Sc4Pt3Sn (R-3m) by r²SCAN → electric field gradient Vzz at Sn -5.15 ×10²¹ V/m², EFG asymmetry parameter η at the Sn site 0.00